Computed values

Cu2CdVS2Se2 (Fmm2) by r2SCAN meta-GGA (remark: without LO-TO splitting) → highest Γ-point phonon frequency 395 cm^-1
Sc$_2$GaAl$_2$N$_5$ (R3m) by DFT (PBEsol) → polycrystalline shear modulus in the Voigt-Reuss-Hill approximation 153.3 GPa, polycrystalline Young's modulus (Hill) 376.6 GPa, elastic stiffness constant C$_{11}$ 467.8 GPa, elastic stiffness constant C$_{12}$ 131.0 GPa, elastic stiffness constant C$_{13}$ 91.20 GPa
Ba2SrBi2 (P-3m1) by vdW-DF2 → volume 48.4 Å^3/atom
Cu$_2$Al$_5$ (C2/m) by DFT (PBEsol) → density of electronic states g(E) within roughly 0.2 eV on either side of the Fermi level 0.332 states/eV per atom
SbInSe$_2$ (R3m), on the lattice of AlInSe2 by r2SCAN meta-GGA → wavenumber of the lowest-lying optical phonon at the Brillouin zone centre (negative if imaginary) 72.73 cm^-1
FeO$_2$ (P4$_2$nm), -0.8% uniaxial strain along [100] by PBE0 → net spin moment 0.00 Bohr magnetons per atom
SnPb$_5$Si$_4$Ge$_2$ (Cm) by MACE-MPA-0 (machine-learned potential) → bulk modulus K 42 GPa
Cd$_2$Y$_6$Ga$_3$Si (I4mm) by HSE06 hybrid DFT → calculated band-gap energy 0.00 eV
BeMg$_3$Te$_4$ (P$\bar{4}$3m) by DFT (PBEsol) → enthalpy of formation -0.67 eV atom⁻¹
SnHg$_4$Se$_2$Te$_3$ (Cm) by DFT (PBEsol) → wavenumber of the lowest-lying optical phonon at the Brillouin zone centre (negative if imaginary) 14.31 cm^-1
CuAuZnGeTe$_4$ (I$\bar{4}$) by DFT (PBEsol) → volume 27.9 Å^3/atom
Hf2Ge (I4/mcm) by r2SCAN meta-GGA → volume 19.2 Å^3/atom